Calculated properties

Ba2LaNbO6 [R-3], Ti substituting for Nb, 1 in 4 by OFR2 (remark: doubtful: it includes the strain energy of another functional's geometry) → substitution energy E_sub 1.65 eV
Ni5Si [P-62m], (10-10) surface, 3.7 Å film by DFT-PBEsol → work function φ 4.58 eV
LaInZnTeSe₂ [Pm] by DFT-PBEsol → volume 30.3 Å^3/atom
Nb₂CSb [R-3m], (11-20) surface, film thickness 11.4 Å by MS-PBEl → work function φ 3.85 eV
Zr2S3 [P-31c] by optPBE-vdW → density of states N(E) averaged over approximately EF ± 0.4 eV 0.463 states/eV per atom
Ag₃ZnIn₈ [Pm-3m], (111) surface, film thickness 11.3 Å by DFT-HSE06 → work function φ 3.97 eV
BaNiSe2O8 [R-3], neutral O interstitial, 36-atom cell, from the pure elements by DFT-HSE06 → formation energy 2.53 eV
BaGa₄Al₃ [P4/mmm] by DFT-r2SCAN → lattice parameter a 4.715 Å, unit cell dimension c 7.761 Å
Rb₂ZrCl₄Br₂ [I4/m] by GAM (remark: doubtful) → hole effective mass mh* harmonically averaged over directions 2.495 m₀
filled skutterudite SrRu₄Sb₁₂ by DFT-PBEsol → density of states N(E) averaged over approximately EF ± 0.4 eV 0.638 states/eV per atom
CsK₂Br₃ [Immm], V(Br)× center (site 2 of 2), 30-atom supercell by DFT-HSE06 → calculated largest gap near EF 4.372 eV, calculated E_gap (HOMO-LUMO) 0.352 eV, total spin magnetic moment of the cell 1 μB, largest atomic spin magnetic moment 0.024 μB
WPt₈ [I4/mmm], (001) surface, film thickness 3.9 Å by PET-OMAD-S (machine-learned potential) → E_surf 2.30 J/m^2